Calculated properties

With DFT (r2SCAN), we obtain for Ir₂Cs₃H₉ [No. 194] a highest phonon frequency ω_max of 2129 cm⁻¹, an arithmetic mean of the phonon frequencies of 741 cm⁻¹, a Debye temperature from the first moment of the phonon density of states of 1422 K, a width of the widest forbidden frequency range between phonon bands of 572 cm⁻¹, an E_ZPE of 137.8 meV atom⁻¹ and a c_V(298 K) of 0.233 kJ/(kg K).

With DFT (r2SCAN), we obtain for LaRhAs [I41md] a highest phonon frequency ω_max of 245 cm⁻¹, an arithmetic mean of the phonon frequencies of 125 cm⁻¹, a Debye temperature from the first moment of the phonon density of states of 240 K, a width of the widest forbidden frequency range between phonon bands of 54 cm⁻¹, an E_ZPE of 23.2 meV atom⁻¹ and a c_V(298 K) of 0.228 kJ/(kg K).